Relaxed structures from a DFT study of these cases:
- W on Ga's site with added H near the interface of amorphous Al2O3 on β-Ga2O3(-201)
- W on Ga's site near the interface of amorphous Al2O3 on β-Ga2O3(-201)

They can include metastable forms and reference structures, such as a clean host or a free molecule. Learned potentials proposed many of the starting structures, and made any amorphous part.

A periodic cell (Al48Ga59O162W, charge +3), relaxed in HSE06:
270
Lattice="10.5862 0 0 0.3246 10.5813 0 0 0 25.3893" pbc="T T T"
Al 0.478 9.948 0
Ga 5.991 8.674 0.099
Ga 3.692 6.66 0.174
Ga 9.901 2.276 0.317
Ga 7.865 0.136 0.401
Ga 1.696 4.26 0.366
O 3.376 4.861 0.83
O 5.454 6.94 0.794
O 1.004 2.71 1.094
O 0.398 5.522 1.079
O 7.607 9.088 1.053
O 4.787 9.912 1.113
O 9.621 0.479 1.184
O 3.912 1.89 1.216
O 6.229 3.995 1.15
O 8.393 6.126 1.163
O 6.688 1.396 1.301
O 2.637 7.669 1.296
O 10.496 8.499 1.318
O 1.87 10.431 1.316
O 8.862 3.364 1.458
Ga 4.373 3.746 2.018
Ga 6.469 5.878 1.991
Ga 3.241 9.256 2.114
Ga 2.102 1.591 2.166
Ga 1.039 7.19 2.197
Ga 8.701 8.027 2.163
Ga 5.129 0.747 2.341
Ga 7.306 2.873 2.45
Ga 9.385 4.944 2.451
Ga 10.861 10.118 2.605
O 4.952 5.282 3.136
O 3.355 0.365 3.25
O 2.818 3.171 3.165
O 7.141 7.343 3.166
O 5.53 2.502 3.318
O 7.667 4.624 3.348
O 9.9 6.707 3.251
O 2.074 6.057 3.441
O 1.495 8.839 3.4
O 0.673 1.076 3.518
O 4.286 8.194 3.475
O 9.284 9.445 3.468
O 10.511 3.945 3.617
O 6.453 10.258 3.567
O 8.334 1.781 3.679
Ga 1.668 4.356 3.884
Ga 3.802 6.484 3.924
Ga 6.012 8.515 4.002
Ga 10.037 2.256 4.144
Ga 7.816 0.088 4.153
Ga 3.32 0.369 5.049
Ga 5.465 2.559 5.13
Ga 9.743 6.882 5.093
Ga 7.533 4.78 5.165
Ga 1.355 8.951 5.211
O 9.241 5.205 5.709
O 0.84 7.271 5.726
O 4.898 0.946 5.754
O 7.071 3.099 5.787
O 3.029 9.429 5.786
O 1.623 4.398 5.861
O 3.654 6.53 5.898
O 8.594 8.031 5.947
O 5.847 8.694 5.918
O 7.691 0.26 6.019
O 2.252 1.741 5.955
O 4.224 3.711 6.027
O 6.4 5.951 5.967
O 10.761 10.138 5.998
O 9.998 2.4 6.054
W 2.658 3.208 6.929
Ga 8.047 2.004 7.048
Ga 10.143 4.177 7.004
Ga 4.897 5.462 7.021
Ga 1.897 6.316 6.96
Ga 7.062 7.479 6.977
Ga 4.109 8.357 6.955
Ga 9.19 9.53 6.997
Ga 6.267 10.441 6.987
Ga 0.33 1.022 7.076
O 0.35 5.64 7.924
O 9.27 0.787 8.045
O 6.492 1.437 8.005
O 1.063 2.973 8.018
O 8.695 3.547 8.031
O 3.077 4.949 7.986
O 5.268 7.132 8.006
O 2.532 7.795 7.966
O 7.453 9.214 8.006
O 4.698 9.908 7.971
O 1.545 0.082 8.17
O 3.695 2.207 8.207
O 5.879 4.299 8.204
O 8.11 6.385 8.196
O 10.286 8.493 8.197
Ga 3.236 0.444 8.833
Ga 7.556 4.766 8.848
Ga 9.788 6.831 8.815
Ga 1.369 8.965 8.797
Ga 5.443 2.64 8.87
Ga 9.171 0.927 9.938
Ga 2.977 5.165 9.937
Ga 5.165 7.274 9.904
Ga 7.338 9.374 9.898
Ga 0.796 3.064 9.987
O 0.323 1.348 10.34
O 2.526 3.455 10.378
O 4.686 5.579 10.398
O 6.875 7.677 10.398
O 9.047 9.801 10.387
O 5.845 0.011 10.61
O 3.116 0.65 10.634
O 8.004 2.142 10.63
O 10.192 4.273 10.608
O 1.807 6.367 10.638
O 3.99 8.472 10.613
O 1.26 9.114 10.628
O 5.276 2.773 10.679
O 7.453 4.898 10.685
O 9.671 6.998 10.655
Ga 1.342 0.291 11.661
Ga 6.471 1.537 11.7
Ga 3.532 2.426 11.725
Ga 8.643 3.682 11.699
Ga 0.239 5.8 11.721
Ga 7.875 6.651 11.74
Ga 2.443 7.896 11.687
Ga 10.072 8.75 11.685
Ga 4.64 9.997 11.673
Ga 5.691 4.552 11.76
O 1.945 1.851 12.596
O 8.512 8.197 12.646
O 10.679 10.321 12.591
O 4.716 1.182 12.731
O 4.101 3.997 12.65
O 6.298 6.101 12.688
O 2.865 9.631 12.673
O 7.53 0.44 12.82
O 9.723 2.576 12.789
O 6.914 3.31 12.751
O 1.304 4.68 12.812
O 9.107 5.429 12.766
O 0.678 7.556 12.782
O 5.694 8.908 12.819
O 3.464 6.851 12.925
Ga 9.21 0.919 13.38
Ga 0.802 3.028 13.422
Ga 7.363 9.362 13.45
Ga 2.945 5.177 13.485
Ga 5.145 7.293 13.499
Al 2.785 9.742 14.462
Al 4.665 1.207 14.562
Al 6.885 3.388 14.575
Al 9.131 5.51 14.616
Al 0.554 7.656 14.631
O 4.45 10.143 14.925
O 6.298 1.757 14.983
O 8.556 3.88 15.046
O 1.288 0.27 15.124
O 0.189 5.979 15.093
O 9.08 0.99 15.193
O 0.73 2.928 15.225
O 5.66 4.544 15.209
O 2.159 8.245 15.164
O 2.868 5.051 15.273
O 8 6.69 15.304
O 5.328 7.382 15.323
O 7.259 9.5 15.269
O 3.516 2.318 15.355
O 9.971 8.772 15.398
Al 6.431 6.084 15.939
Al 1.843 1.721 16.02
Al 7.291 0.695 16.14
Al 4.056 3.902 16.117
Al 9.633 2.748 16.225
Al 5.555 9.061 16.186
Al 10.484 10.367 16.19
Al 8.449 8.305 16.443
Al 1.358 5.163 16.466
O 5.621 0.146 17.041
O 7.955 2.295 17.026
Al 2.332 8.322 16.985
O 0.104 1.388 17.119
O 10.476 4.185 17.183
O 8.707 10.225 17.248
O 1.483 6.796 17.333
O 6.742 8.084 17.34
O 3.943 9.06 17.257
O 2.657 4.19 17.435
O 6.937 5.248 17.39
O 1.032 9.478 17.44
O 2.597 1.042 17.544
O 5.094 3.523 17.664
O 9.299 7.195 17.7
Al 4.083 0.149 17.92
Al 6.972 3.407 18.089
Al 1.073 0.438 18.284
Al 8.213 5.936 18.364
Al 3.818 4.12 18.731
Al 0.315 7.408 18.687
Al 7.781 0.515 18.849
Al 10.208 4.096 18.916
O 8.46 4.246 18.979
Al 6.625 8.253 19.119
O 6.627 1.903 19.152
O 10.688 5.739 19.549
O 2.109 7.903 19.603
O 4.368 0.438 19.665
O 4.176 5.562 19.668
O 7.48 6.79 19.721
O 4.925 8.332 19.718
O 7.54 9.612 19.722
O 0.453 2.858 19.848
O 1.158 0.167 19.949
O 9.13 0.667 19.914
O 10.308 8.574 19.918
O 3.49 2.932 19.995
Al 3.605 7.173 20.119
Al 5.216 2.057 20.267
Al 1.935 3.053 20.795
Al 1.239 9.098 20.824
Al 4.411 9.705 20.787
Al 10.527 1.262 20.895
Al 9.066 9.58 20.86
O 5.814 3.713 20.956
Al 5.035 5.295 21.328
Al 0.329 5.809 21.292
Al 7.992 6.475 21.388
O 1.665 4.644 21.648
O 9.252 5.224 21.846
O 4.088 6.852 21.806
O 2.91 9.412 21.753
O 1.566 1.813 21.934
O 8.659 8.008 21.91
O 10.607 10.225 21.926
O 5.424 1.469 21.969
O 0.92 7.3 21.995
O 6.412 6.232 22.074
O 5.516 9.317 22.104
O 9.499 2.194 22.249
O 8.151 10.496 22.355
Al 6.161 0.056 22.741
Al 5.621 3.137 22.73
O 4.303 4.406 22.762
Al 5.487 7.63 22.808
Al 8.906 3.728 22.889
Al 2.657 4.754 23.128
Al 9.276 0.629 23.194
O 7.207 3.698 23.475
Al 3.115 9.389 23.532
Al 1.742 1.708 23.644
Al 8.63 8.314 23.639
Al 0.981 7.362 23.718
O 6.926 7.97 23.984
O 3.054 0.517 24.086
O 2.071 3.395 24.122
O 2.178 6.095 24.226
O 9.868 7.054 24.241
O 4.267 8.127 24.195
O 1.543 8.935 24.269
O 0.251 1.03 24.366
O 5.284 2.428 24.394
O 9.75 4.131 24.435
O 9.423 9.732 24.422
O 6.198 10.501 24.507
O 8.266 1.684 24.704
Al 4.491 0.986 25.083
Al 6.837 2.886 25.095
Al 9.585 5.669 25.279

A periodic cell (Al48Ga59O162W, charge +2, net moment 1 μB), relaxed in HSE06:
270
Lattice="10.5862 0 0 0.3246 10.5813 0 0 0 25.3893" pbc="T T T"
Al 0.469 9.945 0.009
Ga 5.982 8.681 0.103
Ga 3.683 6.665 0.188
Ga 9.891 2.27 0.327
Ga 7.853 0.142 0.407
Ga 1.689 4.256 0.386
O 3.37 4.863 0.827
O 5.448 6.946 0.787
O 7.603 9.089 1.044
O 0.997 2.701 1.09
O 0.394 5.523 1.075
O 4.774 9.934 1.11
O 9.61 0.477 1.179
O 3.897 1.901 1.223
O 6.219 4.007 1.151
O 8.391 6.133 1.164
O 6.669 1.415 1.277
O 2.626 7.68 1.296
O 10.49 8.499 1.316
O 1.858 10.431 1.318
O 8.846 3.376 1.44
Ga 4.362 3.754 2.035
Ga 6.46 5.888 1.999
Ga 3.23 9.268 2.136
Ga 2.091 1.595 2.187
Ga 1.036 7.195 2.214
Ga 8.695 8.031 2.169
Ga 5.102 0.769 2.368
Ga 7.291 2.887 2.453
Ga 9.382 4.95 2.457
Ga 10.853 10.12 2.613
O 4.944 5.295 3.128
O 2.803 3.182 3.169
O 7.129 7.357 3.156
O 3.334 0.379 3.273
O 5.522 2.513 3.314
O 9.898 6.712 3.259
O 7.67 4.632 3.353
O 2.072 6.05 3.438
O 4.287 8.193 3.449
O 1.487 8.838 3.405
O 0.649 1.084 3.503
O 9.272 9.45 3.457
O 6.449 10.264 3.546
O 8.324 1.774 3.636
O 10.512 3.943 3.6
Ga 1.663 4.357 3.931
Ga 3.795 6.493 3.934
Ga 6 8.529 4.002
Ga 7.806 0.094 4.147
Ga 10.014 2.263 4.142
Ga 3.237 0.454 5.097
Ga 5.439 2.598 5.14
Ga 9.757 6.879 5.113
Ga 7.561 4.773 5.181
Ga 1.371 8.951 5.228
O 4.875 0.971 5.746
O 9.267 5.202 5.724
O 0.858 7.267 5.73
O 7.079 3.094 5.768
O 3.052 9.426 5.766
O 1.611 4.403 5.882
O 3.665 6.565 5.882
O 5.864 8.704 5.906
O 7.689 0.257 6.002
O 2.11 1.669 6.019
O 9.907 2.399 6.018
O 4.278 3.784 6.004
O 6.431 5.963 5.961
O 8.619 8.043 5.955
O 10.786 10.146 6.001
Ga 4.118 8.359 6.939
Ga 0.428 1.073 7.035
Ga 8.087 2.005 7.014
W 2.685 3.241 6.973
Ga 10.179 4.142 7.017
Ga 4.913 5.442 6.984
Ga 1.914 6.311 6.968
Ga 7.079 7.492 6.974
Ga 9.224 9.559 7.002
Ga 6.269 10.459 6.962
O 0.372 5.63 7.947
O 9.3 0.773 8.02
O 6.518 1.439 7.99
O 0.94 2.875 7.998
O 8.701 3.549 8.037
O 3.127 5 7.99
O 5.286 7.134 7.99
O 2.548 7.792 7.971
O 7.464 9.223 7.998
O 4.719 9.907 7.967
O 1.557 0.054 8.216
O 3.706 2.208 8.219
O 5.897 4.307 8.218
O 8.119 6.396 8.205
O 10.297 8.488 8.207
Ga 3.244 0.436 8.824
Ga 7.571 4.769 8.841
Ga 9.803 6.824 8.809
Ga 1.381 8.956 8.803
Ga 5.469 2.64 8.852
Ga 9.18 0.916 9.898
Ga 0.781 3.047 9.92
Ga 2.982 5.163 9.921
Ga 5.17 7.27 9.877
Ga 7.346 9.367 9.879
O 0.312 1.346 10.377
O 2.507 3.455 10.361
O 4.685 5.584 10.412
O 6.873 7.677 10.404
O 9.047 9.799 10.395
O 5.854 0.001 10.611
O 3.127 0.649 10.636
O 8.016 2.125 10.629
O 10.2 4.257 10.615
O 3.998 8.462 10.614
O 1.26 9.099 10.642
O 5.283 2.767 10.669
O 7.463 4.895 10.687
O 1.816 6.358 10.65
O 9.676 6.989 10.657
Ga 1.341 0.286 11.656
Ga 6.477 1.529 11.685
Ga 3.529 2.419 11.697
Ga 8.654 3.667 11.683
Ga 5.696 4.545 11.745
Ga 0.246 5.784 11.712
Ga 7.882 6.641 11.73
Ga 2.449 7.888 11.685
Ga 10.078 8.743 11.68
Ga 4.645 9.991 11.663
O 1.96 1.837 12.608
O 4.104 3.985 12.64
O 8.517 8.188 12.649
O 10.688 10.304 12.611
O 4.723 1.179 12.725
O 6.918 3.303 12.745
O 6.309 6.089 12.695
O 2.872 9.625 12.674
O 7.528 0.439 12.829
O 9.718 2.575 12.808
O 1.304 4.676 12.824
O 9.113 5.422 12.77
O 0.681 7.545 12.788
O 5.693 8.907 12.826
O 3.466 6.847 12.935
Ga 9.213 0.91 13.372
Ga 0.808 3.017 13.411
Ga 7.367 9.355 13.44
Ga 2.952 5.167 13.476
Ga 5.152 7.284 13.49
Al 4.667 1.207 14.547
Al 2.789 9.738 14.456
Al 6.887 3.383 14.561
Al 9.136 5.503 14.61
Al 0.557 7.651 14.623
O 4.451 10.145 14.93
O 6.298 1.756 14.989
O 1.292 0.26 15.132
O 8.553 3.877 15.056
O 0.19 5.976 15.102
O 9.082 0.985 15.192
O 0.733 2.919 15.222
O 5.663 4.537 15.209
O 2.161 8.242 15.164
O 2.873 5.045 15.269
O 8.007 6.684 15.309
O 5.334 7.377 15.32
O 7.263 9.495 15.266
O 3.521 2.313 15.357
O 9.977 8.765 15.402
Al 6.435 6.077 15.931
Al 1.847 1.716 16.016
Al 7.298 0.687 16.133
Al 4.058 3.898 16.114
Al 9.637 2.741 16.221
Al 5.56 9.057 16.18
Al 10.49 10.362 16.186
Al 8.453 8.301 16.44
Al 1.36 5.162 16.461
O 5.629 0.138 17.047
O 7.962 2.282 17.038
Al 2.334 8.319 16.979
O 0.106 1.382 17.12
O 10.481 4.179 17.183
O 8.711 10.218 17.246
O 1.49 6.793 17.338
O 6.745 8.083 17.341
O 3.945 9.055 17.256
O 2.659 4.188 17.434
O 6.933 5.248 17.391
O 1.034 9.472 17.445
O 2.6 1.037 17.544
O 5.094 3.522 17.666
O 9.302 7.193 17.703
Al 4.086 0.144 17.917
Al 6.973 3.405 18.087
Al 1.074 0.434 18.285
Al 8.209 5.939 18.363
Al 3.817 4.119 18.731
Al 0.318 7.41 18.689
Al 7.782 0.52 18.84
Al 10.21 4.098 18.915
O 8.46 4.249 18.977
Al 6.624 8.258 19.118
O 6.624 1.906 19.156
O 10.69 5.74 19.552
O 2.106 7.904 19.611
O 4.365 0.438 19.664
O 4.173 5.562 19.669
O 7.477 6.794 19.721
O 4.922 8.334 19.716
O 7.54 9.617 19.717
O 9.13 0.672 19.908
O 0.453 2.863 19.852
O 10.305 8.577 19.92
O 1.156 0.17 19.951
O 3.485 2.934 19.997
Al 3.605 7.173 20.12
Al 5.214 2.059 20.27
Al 1.932 3.057 20.803
Al 1.234 9.101 20.83
Al 4.41 9.707 20.789
Al 10.523 1.266 20.899
Al 9.062 9.588 20.863
O 5.809 3.713 20.963
Al 5.03 5.295 21.334
Al 0.323 5.811 21.297
Al 7.987 6.481 21.391
O 1.661 4.648 21.654
O 9.243 5.227 21.843
O 4.086 6.854 21.806
O 2.909 9.416 21.757
O 1.564 1.817 21.941
O 8.652 8.014 21.913
O 10.601 10.229 21.924
O 5.414 1.468 21.97
O 0.912 7.304 21.998
O 6.408 6.234 22.075
O 5.521 9.316 22.096
O 9.494 2.198 22.247
O 8.146 10.509 22.347
Al 6.157 0.058 22.743
Al 5.611 3.133 22.741
O 4.294 4.405 22.764
Al 5.483 7.634 22.813
Al 8.895 3.729 22.895
Al 2.65 4.756 23.14
Al 9.268 0.634 23.202
O 7.197 3.693 23.482
Al 3.107 9.396 23.539
Al 8.625 8.309 23.648
Al 1.737 1.712 23.655
Al 0.976 7.364 23.723
O 6.92 7.97 23.984
O 3.049 0.52 24.091
O 2.062 3.4 24.129
O 2.179 6.107 24.223
O 9.863 7.051 24.24
O 4.263 8.137 24.192
O 1.534 8.939 24.267
O 0.244 1.029 24.364
O 5.273 2.42 24.398
O 9.745 4.139 24.426
O 9.418 9.731 24.416
O 6.19 10.497 24.503
O 8.263 1.678 24.694
Al 4.486 0.977 25.107
Al 6.824 2.875 25.113
Al 9.581 5.668 25.285

A periodic cell (Al48Ga59O162W, charge +1, net moment 2 μB), relaxed in HSE06:
270
Lattice="10.5862 0 0 0.3246 10.5813 0 0 0 25.3893" pbc="T T T"
Al 0.466 9.945 0.014
Ga 5.975 8.688 0.105
Ga 3.677 6.665 0.2
Ga 9.881 2.267 0.334
Ga 7.843 0.148 0.411
Ga 1.685 4.25 0.408
O 3.369 4.864 0.821
O 5.446 6.95 0.775
O 7.603 9.088 1.032
O 0.988 2.69 1.08
O 0.394 5.524 1.067
O 4.768 9.95 1.105
O 9.602 0.477 1.173
O 3.886 1.911 1.231
O 6.209 4.016 1.152
O 8.39 6.138 1.16
O 6.657 1.428 1.262
O 2.618 7.692 1.288
O 10.49 8.501 1.312
O 1.852 10.435 1.316
O 8.825 3.385 1.418
Ga 6.453 5.892 2.001
Ga 4.346 3.764 2.061
Ga 3.223 9.277 2.145
Ga 2.08 1.606 2.207
Ga 1.037 7.198 2.225
Ga 8.692 8.033 2.171
Ga 5.086 0.787 2.388
Ga 7.277 2.898 2.461
Ga 9.376 4.952 2.46
Ga 10.848 10.12 2.616
O 4.938 5.313 3.115
O 7.122 7.365 3.144
O 2.774 3.206 3.166
O 3.326 0.388 3.283
O 5.514 2.521 3.321
O 9.896 6.718 3.254
O 7.666 4.638 3.351
O 2.072 6.051 3.427
O 4.286 8.194 3.433
O 1.487 8.843 3.405
O 9.263 9.454 3.447
O 0.637 1.087 3.491
O 6.449 10.263 3.526
O 8.323 1.768 3.604
O 10.51 3.937 3.575
Ga 3.789 6.498 3.946
Ga 1.65 4.373 3.999
Ga 5.994 8.535 4.005
Ga 7.798 0.1 4.148
Ga 10.005 2.266 4.139
Ga 3.233 0.479 5.119
Ga 9.759 6.885 5.116
Ga 5.426 2.635 5.165
Ga 7.57 4.772 5.19
Ga 1.381 8.959 5.235
O 4.889 0.977 5.735
O 7.102 3.084 5.747
O 9.271 5.212 5.72
O 0.856 7.28 5.729
O 3.064 9.431 5.759
O 4.314 3.857 5.947
O 1.501 4.466 5.901
O 3.667 6.592 5.873
O 5.869 8.708 5.899
O 7.694 0.251 5.994
O 2.083 1.667 6.009
O 9.886 2.381 5.998
O 6.443 5.973 5.951
O 8.621 8.05 5.953
O 10.793 10.148 6.001
Ga 4.914 5.413 6.949
Ga 4.117 8.351 6.938
Ga 0.442 1.087 7.033
Ga 8.112 2.018 7.005
W 2.671 3.236 6.998
Ga 10.237 4.149 6.993
Ga 1.904 6.287 6.955
Ga 7.077 7.494 6.969
Ga 9.229 9.568 6.997
Ga 6.271 10.473 6.967
O 9.308 0.764 8.018
O 6.566 1.432 7.996
O 0.862 2.864 8.01
O 8.718 3.569 8.014
O 3.129 5.013 7.989
O 0.371 5.652 7.979
O 5.289 7.124 7.98
O 2.542 7.787 7.962
O 7.466 9.222 7.996
O 4.727 9.891 7.97
O 1.566 0.058 8.227
O 3.781 2.159 8.245
O 5.91 4.312 8.223
O 8.113 6.415 8.215
O 10.292 8.507 8.218
Ga 3.262 0.456 8.814
Ga 5.482 2.632 8.829
Ga 7.586 4.77 8.825
Ga 9.801 6.839 8.806
Ga 1.39 8.959 8.793
Ga 9.185 0.903 9.886
Ga 0.771 3.031 9.896
Ga 2.979 5.151 9.897
Ga 5.172 7.253 9.858
Ga 7.346 9.358 9.868
O 0.305 1.337 10.403
O 2.496 3.448 10.365
O 4.678 5.579 10.419
O 6.867 7.674 10.413
O 9.041 9.794 10.409
O 3.127 0.63 10.646
O 8.028 2.111 10.636
O 10.207 4.241 10.634
O 4.006 8.442 10.621
O 1.262 9.085 10.643
O 6.184 10.57 10.616
O 5.301 2.765 10.668
O 7.473 4.89 10.682
O 1.824 6.34 10.665
O 9.676 6.984 10.663
Ga 1.348 0.273 11.651
Ga 6.48 1.522 11.674
Ga 3.531 2.407 11.677
Ga 8.659 3.656 11.677
Ga 5.698 4.53 11.726
Ga 0.251 5.769 11.706
Ga 7.886 6.63 11.722
Ga 2.455 7.873 11.679
Ga 10.082 8.731 11.677
Ga 4.646 9.978 11.652
O 1.971 1.821 12.62
O 4.11 3.968 12.642
O 10.695 10.288 12.624
O 4.73 1.173 12.724
O 6.926 3.297 12.746
O 6.313 6.073 12.696
O 8.519 8.176 12.656
O 2.874 9.609 12.677
O 7.524 0.437 12.838
O 9.715 2.572 12.826
O 1.301 4.671 12.841
O 9.116 5.416 12.777
O 0.683 7.535 12.791
O 5.689 8.903 12.836
O 3.465 6.84 12.947
Ga 9.216 0.9 13.365
Ga 0.814 3.003 13.404
Ga 7.368 9.348 13.432
Ga 2.959 5.152 13.468
Ga 5.157 7.271 13.48
Al 4.669 1.205 14.537
Al 2.792 9.729 14.452
Al 6.889 3.378 14.552
Al 9.14 5.495 14.607
Al 0.559 7.643 14.616
O 4.452 10.145 14.938
O 6.298 1.754 14.997
O 1.295 0.248 15.14
O 8.55 3.873 15.069
O 0.191 5.972 15.112
O 9.084 0.979 15.192
O 0.736 2.908 15.222
O 5.667 4.529 15.212
O 2.162 8.236 15.166
O 2.876 5.038 15.268
O 8.013 6.676 15.315
O 5.34 7.371 15.317
O 7.266 9.489 15.264
O 3.525 2.306 15.362
O 9.982 8.757 15.404
Al 6.438 6.069 15.927
Al 1.852 1.709 16.014
Al 7.304 0.677 16.125
Al 4.061 3.894 16.113
Al 9.642 2.732 16.219
Al 5.564 9.052 16.175
Al 10.495 10.356 16.183
Al 8.456 8.296 16.436
Al 1.364 5.158 16.457
Al 2.336 8.314 16.976
O 5.636 0.129 17.054
O 0.108 1.374 17.123
O 7.969 2.267 17.053
O 10.487 4.172 17.185
O 8.716 10.209 17.243
O 1.496 6.787 17.344
O 6.749 8.079 17.341
O 3.947 9.048 17.256
O 2.661 4.187 17.436
O 6.93 5.246 17.394
O 2.602 1.03 17.546
O 1.036 9.463 17.451
O 5.096 3.518 17.67
O 9.305 7.191 17.706
Al 4.089 0.138 17.915
Al 6.975 3.402 18.087
Al 1.075 0.428 18.285
Al 8.206 5.941 18.363
Al 3.817 4.119 18.733
Al 0.321 7.413 18.69
Al 7.786 0.528 18.829
Al 10.213 4.101 18.916
O 8.463 4.252 18.976
Al 6.626 8.264 19.116
O 6.624 1.909 19.162
O 10.694 5.742 19.555
O 2.106 7.905 19.617
O 4.365 0.44 19.663
O 4.173 5.563 19.67
O 7.477 6.798 19.722
O 4.923 8.338 19.713
O 7.543 9.623 19.711
O 9.133 0.678 19.901
O 0.454 2.869 19.856
O 10.304 8.58 19.92
O 1.158 0.172 19.953
O 3.483 2.937 20
Al 3.607 7.176 20.119
Al 5.213 2.062 20.274
Al 1.932 3.062 20.811
Al 1.232 9.103 20.836
Al 4.41 9.709 20.79
Al 10.521 1.27 20.901
Al 9.06 9.596 20.863
O 5.806 3.715 20.968
Al 5.028 5.296 21.339
Al 0.321 5.814 21.301
Al 7.985 6.487 21.393
O 1.66 4.653 21.66
O 9.238 5.23 21.84
O 4.088 6.859 21.803
O 2.911 9.421 21.759
O 1.563 1.821 21.948
O 8.649 8.021 21.915
O 10.598 10.234 21.921
O 5.408 1.47 21.971
O 0.907 7.31 21.998
O 6.406 6.237 22.076
O 5.529 9.319 22.088
O 9.49 2.202 22.242
O 8.143 10.522 22.337
Al 6.156 0.062 22.745
Al 5.606 3.133 22.751
O 4.289 4.407 22.765
Al 5.482 7.641 22.817
Al 8.888 3.73 22.897
Al 9.264 0.639 23.207
Al 2.646 4.759 23.152
O 7.191 3.694 23.487
Al 3.105 9.405 23.545
Al 1.733 1.718 23.665
Al 0.975 7.369 23.726
Al 8.624 8.307 23.654
O 6.918 7.973 23.982
O 3.048 0.528 24.095
O 2.056 3.407 24.137
O 2.186 6.122 24.216
O 9.862 7.05 24.237
O 4.264 8.15 24.186
O 1.53 8.947 24.262
O 0.239 1.03 24.36
O 5.269 2.418 24.401
O 9.743 4.146 24.415
O 9.417 9.73 24.409
O 6.187 10.498 24.5
O 8.26 1.674 24.684
Al 4.484 0.975 25.126
Al 6.818 2.875 25.13
Al 9.58 5.666 25.287
